formula; symmetry; system; method; result
SrSeO4; I41/a; -1.5% biaxial strain in the (001) plane; DFT-PBEsol; "strain energy 2.926 meV atom⁻¹; mean in-plane stress σ∥ (positive = tensile) -2.329 GPa"
W3SiGe5; C2, No. 5; +5.4% shear, axes [001] and [010]; DFT-PBEsol; "strain energy 13.94 meV atom⁻¹; shearing stress (τ) 5.663 GPa"
chalcopyrite AgInTe2; -; -2.4% (100) biaxial strain; DFT-PBEsol; "strain energy 5.176 meV atom⁻¹; mean in-plane stress σ∥ (positive = tensile) -1.058 GPa"
Al2Se3; Cc, No. 9; +2% equibiaxial strain in (001), other strain components zero; PET-MAD-S 1.6 (machine-learned potential); "strain energy 4.214 meV atom⁻¹; mean in-plane stress σ∥ (positive = tensile) 1.256 GPa"
KNa2P; Pmmn, No. 59; +1.5% equibiaxial strain in (001), other strain components zero; WC; "strain energy 1.826 meV atom⁻¹; mean in-plane stress σ∥ (positive = tensile) 0.673 GPa"
AgZn2GaSe4; I-42m; -1.2% uniaxial strain along [110]; Hartree-Fock; "strain energy 0.771 meV atom⁻¹; uniaxial tensile stress (negative in compression) -0.771 GPa"
IrO2; P42/mnm; +2% uniaxial strain along [100], other dimensions held; SevenNet-0 (machine-learned potential); "strain energy 3.629 meV atom⁻¹; uniaxial tensile stress (negative in compression) 5.259 GPa"
ilmenite-type CdSnO3; -; +2.4% equibiaxial strain in (10-10), other strain components zero; PET-MAD-S 1.6 (machine-learned potential); "strain energy 14.44 meV atom⁻¹; mean in-plane stress σ∥ (positive = tensile) 7.022 GPa"
ordered Ge0.5Si2.5C; Pmm2, No. 25; uniaxial [100] strain of +1.2%; mBEEF; "strain energy 1.614 meV atom⁻¹; uniaxial tensile stress (negative in compression) 3.044 GPa"
α-PbO; P4/nmm; +3% biaxial strain in the (110) plane; optB88-vdW; "strain energy 8.115 meV atom⁻¹; mean in-plane stress σ∥ (positive = tensile) 2.221 GPa"
RbPBr6; C2/m, No. 12; +1.5% (001) biaxial strain; DFT-PBEsol; "strain energy 0.337 meV atom⁻¹; mean in-plane stress σ∥ (positive = tensile) 0.132 GPa"
AlB2N3; Cm, No. 8; uniaxial [100] strain of -2%; SCAN+rVV10; "strain energy 3.067 meV atom⁻¹; uniaxial tensile stress (negative in compression) -5.389 GPa"
InSiTe3; P-31m, No. 162; uniaxial [1-100] strain of -2.4%, laterally clamped; MACE-MPA-0+D3(BJ) (machine-learned potential); "strain energy 4.099 meV atom⁻¹; uniaxial tensile stress (negative in compression) -1.808 GPa"
Sn3TeSe5; R3; +1.5% biaxial strain in the (0001) plane; optPBE-vdW; "strain energy 3.501 meV atom⁻¹; mean in-plane stress σ∥ (positive = tensile) 1.275 GPa"
Ti3TaNb2W3Al3; Imm2, No. 44; +1% (001) biaxial strain; HISS+SOC; "strain energy 2.579 meV atom⁻¹; mean in-plane stress σ∥ (positive = tensile) 2.531 GPa"
AlBN2; P-4m2, No. 115; uniaxial [100] strain of -4.5%; rVV10; "strain energy 29.88 meV atom⁻¹; uniaxial tensile stress (negative in compression) -26.52 GPa"